First-principles data

* amorphous HfO2 with 6.7 OH per nm², reaction O-H* + Hf(NMe2)4 → O-Hf(NMe2)3* + HNMe2 (Hf(NMe2)4 = tetrakis(dimethylamido)hafnium) at a full inhibitor layer of pyrrole (bound by pyrrole + OH* → C4H4N* + H2O; 3.3 per nm²), 1.19 nm² cell: r²SCAN+rVV10 (remark: an unconfirmed saddle; one patch of a glass that a learned potential made) H–N distance of the forming or breaking bond in the activated complex 1.02 Å, Hf–O distance of the forming or breaking bond in the activated complex 2.96 Å, O–H distance of the forming or breaking bond in the activated complex 2.35 Å, Hf–N distance of the forming or breaking bond in the activated complex 2.33 Å